First-principles data

Within hybrid DFT (HSE06), a defect pair of a Ca substitutional on Zr and a Cl substitutional on O (Ca_Zr–Cl_O) in monoclinic ZrO₂ (charge 0, spin 1/2, on the O site with 3 Zr at a mean 2.09 Å, about C1 symmetry, nucleus: Zr with 7 O at 2.07 to 2.29 Å and 1 Cl at 2.87 Å, 2.13 Å from the atom with the most spin) (remark: this charge is never the stable one) is found to have a quadrupole interaction constant eQV_zz/h for zirconium-91 of -24.6 MHz, an asymmetry parameter of the electric-field-gradient (EFG) tensor of 0.54, a site spin magnetisation (Voronoi-cell integration) of -0.011 electrons, a l = 0 projected spin population in the atom's PAW sphere of -0.002 electrons, a net p-electron spin within the atom's projector augmented-wave sphere of -0.001 electrons and a d-orbital spin population in the atom's PAW sphere of -0.009 electrons.